Simulation summary

According to r2SCAN shifted to the HSE06 gap, BiTiBO5 in C2/c has an onset of direct absorption at 1 per μm of 3.54 eV, a calculated onset above band gap of 0.31 eV, an onset of direct absorption at 10 per μm of 3.84 eV, a direct absorption at 589 nm of 0.00 per μm and an efficiency of an ideal solar cell 0.5 μm thick by direct absorption of 1.0 %.